{"formula": "monoclinic Ru2LiNaS6", "sg": "C2, no. 5", "xc": "MACE-MPA-0 (machine-learned potential)", "volume [Å³ per atom]": 18.5}
{"formula": "trigonal Cd2RaP2", "sg": "P-3m1, no. 164", "xc": "PBEsol", "volume [Å³ per atom]": 25.8}
{"formula": "orthorhombic Ge2Si2C", "sg": "Imm2, no. 44", "case": "-3.6% (100) biaxial strain", "xc": "GFN1-xTB (tight binding)", "volume [Å³ per atom]": 17.7}
{"formula": "rhombohedral ordered In0.25Ga0.75Ni", "sg": "R-3m, no. 166", "xc": "PBEsol", "volume [Å³ per atom]": 12.7}
{"formula": "MgAgAs-type PtTiGe", "xc": "PBEsol", "volume [Å³ per atom]": 17.3}
{"formula": "orthorhombic Ir3RuO8", "sg": "Immm, no. 71", "xc": "r2SCAN", "volume [Å³ per atom]": 10.7}
{"formula": "chalcopyrite lithium indium ditelluride", "sg": "I-42d, no. 122", "xc": "SevenNet-0 (machine-learned potential)", "volume [Å³ per atom]": 33.9}
{"formula": "orthorhombic Ga3PdSr2", "sg": "Fmmm, no. 69", "xc": "PBEsol", "volume [Å³ per atom]": 24.3}